| Formula | Space group | Functional | Density of states within about 0.4 eV of the Fermi level [states/eV per atom] | Largest spin moment on one atom [μB] | Largest orbital moment on one atom, in size [μB] |
|---|---|---|---|---|---|
| B2 NiMn | Pm-3m | PBEsol+SOC | 0.793 | 3.415 | 0.047 |